Calculated properties

Crystal; Symmetry; Theory; Alloy formation enthalpy from the P1 parent compounds ZnGa2SSe3 and ZnGa2STe3 [meV per atom]
triclinic ZnGa2STe2Se; P1, #1; MS-B86bl; 12.38